Simulation summary

Crystal  Space group  Case  Functional  Remark  Surface energy γ [J/m²]
ordered AlP0.5As0.5(11-20) slab  R3m  7.9 Å thick film  DFT-PBE  doubtful: it includes the strain energy of another functional's geometry  0.77